Computed values

crystal; space group; system; method; result
tetragonal Am (americium); I4/mmm; Vac_Am^0 defect, 32 atoms per supercell; PBEsol; "electronic DOS in a window of about ±0.4 eV centered on the Fermi energy 2.015 states/eV per atom; near-EF spin polarization 4.04 %; total magnetization of the cell 6.793 μ_B; largest on-site spin moment 6.078 μ_B"
tetragonal GaAlIn6As6P2; I4/mmm; -; r²SCAN; "electronic DOS in a window of about ±0.4 eV centered on the Fermi energy 0.464 states/eV per atom; mixing energy relative to In3GaAs3P and In3AlAs3P in the P4/mmm structure 1.162 meV/atom"